Calculations on CsRbNa2Zn2S4 (space group C2) with SOGGA yield a conduction-band effective mass of 0.26 m_e.